First-principles data

crystal, symmetry, functional, volume per atom [Å^3/atom]
MgGa6Sn, "P4/mmm, #123", DFT (r2SCAN), 19.2
Zr5Si3N, "P63/mcm, #193", DFT (r2SCAN), 16.9